When MoTi3C4 [C2/m] is calculated with PET-OMat-S (machine-learned potential), the lowest ω_opt(Γ) (< 0 if imaginary) is 163.5 1/cm. We ran HSE06 on Lu substituting for La in La2Ir4CuP3 [P-4m2] (1 in 6) and found that its energy of substitution is 0.3 eV. When a neutral N vacancy (4-fold site) in LaCoN3 [P-1] (30-atom cell) is calculated with r2SCAN+rVV10, the total spin moment per cell is 3 Bohr magnetons and the largest on-site spin moment is 1.809 Bohr magnetons. When Pd2ZrLaSb2 (11-20) [P-3m1] (9.1 Å slab) is calculated with r2SCAN, the electronic density of states near the Fermi level (within about 0.2 eV) is 0.678 states/eV per atom. We ran PBEsol on Se substituting for O in Sr3NiPbO6 [R-3c] (1 in 24) and found that its calculated energy gap between occupied and unoccupied states is 0.000 eV. We ran N12 on a P-on-Se substitution (P(Se)) (site 3 of 3) in Hg3Cd2Se3Te2 [Cm] (substituted fraction x = 1/9) and found that its energy of substitution is 1.3 eV. When the (100) surface of Ag7Cu2 [P-1] (9.3 Å film) is calculated with r2SCAN, the surface formation energy is 1.1 J/m^2. When Hf3Zr3FeSn2 [P-62m] is calculated with PET-OMat-S (machine-learned potential), the Debye temperature derived from elastic moduli is 290.7 K. When Ir2Sc3Mg (110) [P4/mmm] (8.8 Å slab) is calculated with PBEsol (remark: doubtful), the electronic density of states near the Fermi level (within about 0.2 eV) is 0.842 states/eV per atom. When CoRh4 (110) [I4/m] (4.2 Å slab) is calculated with r2SCAN, the average nearest-neighbor distance is 2.550 Å, the extent of the slab's atomic coordinates along the surface normal is 3.066 Å and the minimum distance between any two atoms is 2.550 Å. We ran r2SCAN on BiCu2O3 [P2_1/c] and found that its incompressibility is 94 GPa. We ran HSE06 on TaInO4 (100) [Cmmm] (13.5 Å slab) and found that its calculated smallest valence-to-conduction band gap at the same k-point is 2.347 eV. We ran HISS on a Pd-on-Cu substitution (Pd(Cu)) in Al8CuPtRh2 [C222] (substituted fraction x = 1/4) and found that its electronic density of states near the Fermi level (within about 0.4 eV) is 0.308 states/eV per atom. We ran r2SCAN on Sn4InAlMn6Zr [P-6m2] and found that its net magnetic moment μ is 1.6 μB/atom. When a Cu-on-Fe substitution (Cu(Fe)) in FeRuCaSi2 [I-4m2] (substituted fraction x = 1/5) is calculated with PBEsol (remark: doubtful: the average over energy may be far from the value at the Fermi level itself, and can even change the other way), the electronic density of states near the Fermi level (within about 0.4 eV) is 0.658 states/eV per atom. We ran HSE06 on the (11-20) surface of Pb2CdSeTe2 [P3m1] (4.4 Å film) and found that its electron affinity χ is 3.6 eV. When a neutral missing Mg atom (v(Mg)) in WZn2MgO6 [R3] (periodic cell with 40 atoms) is calculated with r2SCAN, the total spin moment per cell is 2 Bohr magnetons and the largest on-site spin moment is 0.243 Bohr magnetons. We ran SevenNet-0 (machine-learned potential) on AuPd4 (001) [Immm] (6.9 Å slab) and found that its surface formation energy is 1.6 J/m^2. When an ultrathin sheet of CoTeI [C2/m] (1-layer slab) is calculated with TM (remark: doubtful: it includes the strain energy of another functional's geometry), the E_form is -0.3 eV/atom. When Cr3Ge [Pm-3n] is calculated with N12, the electronic density of states near the Fermi level (within about 0.4 eV) is 0.790 states/eV per atom. We ran r2SCAN+SOC on YGe2 [Fddd] and found that its electronic density of states near the Fermi level (within about 0.4 eV) is 0.340 states/eV per atom. We ran r2SCAN+SOC on MoTaHf2Si2 (100) [Pmn2_1] (5.3 Å slab) (remark: doubtful: it includes the strain energy of another functional's geometry) and found that its surface formation energy is 2.9 J/m^2. When Zn4CaSr5 (110) [P4/mmm] (10.9 Å slab) is calculated with PBEsol, the surface formation energy is 0.6 J/m^2. We ran HSE06 on a N-on-P substitution (N(P)) in a sheet of P2WO8 (substituted fraction x = 1/6) (remark: doubtful) and found that its electron affinity χ is 8.1 eV. When W3AgRh8 [P1] (far pair) is calculated with PBEsol (remark: doubtful: the average over energy may be far from the value at the Fermi level itself, and can even change the other way), the electronic density of states near the Fermi level (within about 0.4 eV) is 0.695 states/eV per atom. When the (10-10) surface of TiCu2 [P63/mmc] (8.3 Å film) is calculated with EAM (force field), the surface formation energy is 1.6 J/m^2. We ran r2SCAN on a Mo-on-Nb substitution (Mo(Nb)) in NbTa5C6 [P-3m1] (substituted fraction x = 1/4) and found that its energy of substitution is 1.6 eV. We ran RS-DDH on Cs2Li4AsSb [Pmm2] and found that its calculated widest gap in the density of states around EF is 1.600 eV and its calculated energy gap between occupied and unoccupied states is 1.600 eV. We ran BEEF-vdW on CoRh [P4mm] and found that its electronic density of states near the Fermi level (within about 0.2 eV) is 1.395 states/eV per atom, its spin polarization near EF is -12.66 % and its largest on-site spin moment is 1.718 Bohr magnetons. When MnSbO4 [P2/c] is calculated with PBEsol+DMFT, the largest screened d-shell local moment in the paramagnetic phase is 3.849 Bohr magnetons and the largest instantaneous d-shell magnetic moment is 3.931 Bohr magnetons. We ran HSE06 on a Si-on-Sb substitution (Si(Sb)) (site 3 of 4) in Al5InAs2Sb4 [P3m1] (substituted fraction x = 1/12) and found that its calculated widest gap in the density of states around EF is 0.755 eV and its calculated energy gap between occupied and unoccupied states is 0.000 eV. When Ge substituting for Al in Hf6PtAl2 [P-62m] (1 in 6) is calculated with r2SCAN, the electronic density of states near the Fermi level (within about 0.4 eV) is 0.727 states/eV per atom.